When an In atom (bonded to 4 O; to 5 O without the defect; 2.28 Å from the defect) at an O vacancy (charge 0; the missing O was bonded to 1 In, 1 Ga and 1 Zn; nearest metals Ga at 1.5 Å, Zn at 1.7 Å, In at 2.3 Å, Zn at 3.0 Å and Zn at 3.2 Å) in InGaZnO4 in a low-density amorphous state at 5.24 g/cm³ is calculated with r²SCAN (remark: not checked against measurements; a learned potential made the glass; the structure isn't a minimum in HSE06; with the core hole its sign may differ), the initial-state In 1s binding-energy shift (relative to its element's mean in the defect-free film) is 0.25 eV and the initial-state In 1s binding-energy shift (relative to the same atom without the defect) is 0.39 eV.